DFT results

r2SCANh gives Ga24ZrSi5O48 (P2/m) a ΔHf of -2.29 eV/atom.
r2SCAN meta-GGA gives monoclinic Ga₂₄Zn₂₃CdO₂₄N₂₄ (Cm) a ΔHf of -1.06 eV/atom.
r2SCAN meta-GGA predicts that orthorhombic Er₂Os₂Al intermetallic (Immm) has a ΔHf of -0.50 eV/atom.
r2SCAN meta-GGA predicts that hexagonal HfRuGa intermetallic (P6̄2m) has a ΔHf of -0.70 eV/atom.
r2SCAN+U gives monoclinic strontium nickel manganese oxide (Sr₁₆Ni₁₅MnO₄₈) (Cm) a ΔHf of -1.91 eV/atom.
r2SCAN meta-GGA gives trigonal chromium nickel silicide (CrNi₁₅Si₂₄) (P3m1) a ΔHf of -0.34 eV/atom.
DFT (PBEsol) predicts that Sr2ZnUO6 (P21/c) has a ΔHf of -2.82 eV/atom.
r2SCAN+rVV10 predicts that tetragonal Lu₃Ru₂Cd intermetallic (P4/mmm) has a ΔHf of -0.49 eV/atom.
r2SCAN meta-GGA gives hexagonal vanadium indium gallium carbide (V₄InGaC₂) (P6̄m2) a ΔHf of -0.51 eV/atom.
r2SCAN meta-GGA predicts that orthorhombic AuSbS (Pnma) has a ΔHf of 0.01 eV/atom.
r2SCAN meta-GGA predicts that CaHf2Ir3 (P4/mmm) has a ΔHf of -0.87 eV/atom.
r2SCAN meta-GGA gives cubic PtAu₃Ga₈ intermetallic (Pm3̄m) a ΔHf of -0.33 eV/atom.
r2SCAN+rVV10 gives Tl4ZrS4 (P-1) a ΔHf of -0.95 eV/atom.
r2SCAN meta-GGA predicts that tetragonal manganese cobalt silicide (Mn₃Co₄Si) (I4/mmm) has a ΔHf of -0.30 eV/atom.
r2SCAN meta-GGA gives D019 Ti3Ga (P63/mmc) (no spin) a ΔHf of -0.35 eV/atom.
r2SCAN meta-GGA predicts that La2Zn5Sn (Cmcm) has a ΔHf of -0.52 eV/atom.
HSE06+D3 predicts that triclinic Bi₃SbO₇ (P1̄) has a ΔHf of -1.32 eV/atom.
HSE06 hybrid DFT predicts that rhombohedral BaSnB₂O₆ (R3̄) has a ΔHf of -2.48 eV/atom.
r2SCAN+rVV10 gives Nb2PtTe6 (C2/m) a ΔHf of -0.47 eV/atom.
r2SCAN+rVV10 gives cubic KNa₂ intermetallic (Fd3̄m) a ΔHf of 0.00 eV/atom. In experiments on KNa2 (C14 (MgZn2 type), P63/mmc), the formation enthalpy is -1.82 kJ/mol, or -0.00629 eV/atom.
r2SCAN+rVV10 gives monoclinic bismuth magnesium scandium selenide (BiMgScSe₄) (P2/m) a ΔHf of -1.20 eV/atom.
r2SCAN meta-GGA predicts that orthorhombic Mn₂CoSn₃ intermetallic (Cmmm) has a ΔHf of -0.03 eV/atom.
r2SCAN+rVV10 predicts that orthorhombic cesium cadmium gold sulfide (CsCdAuS₂) (Cmme) has a ΔHf of -0.88 eV/atom.
r2SCAN+D4 gives rhombohedral Sb₈S₃ (R3̄m) a ΔHf of -0.08 eV/atom.
r2SCAN meta-GGA gives monoclinic SnCdCu₂Te₂S₂ (C2) a ΔHf of -0.38 eV/atom.
HSE06 hybrid DFT predicts that scheelite-type barium molybdate (I4₁/a) has a ΔHf of -2.58 eV/atom. When it is measured, the formation enthalpy is -1548 kJ/mol.
r2SCAN+rVV10 gives orthorhombic magnesium orthogermanate (Imma) a ΔHf of -2.62 eV/atom.
r2SCAN+rVV10 gives monoclinic RuAg₂₄P₇Te₃₂ (Cm) a ΔHf of 0.04 eV/atom.
optB86b-vdW predicts that TeS2 (R-3m) has a ΔHf of 0.03 eV/atom.
r2SCAN+rVV10 gives tetragonal MnRhAl₂ intermetallic (P4/mmm) a ΔHf of -0.70 eV/atom.
r2SCAN meta-GGA predicts that monoclinic lanthanum zirconium titanium oxide (La₂₄ZrTi₁₁O₆₀) (Pm) has a ΔHf of -3.68 eV/atom.
r2SCAN+rVV10 gives trigonal strontium cobalt fluoride (SrCo₂F₆) (P3̄1m) a ΔHf of -2.90 eV/atom.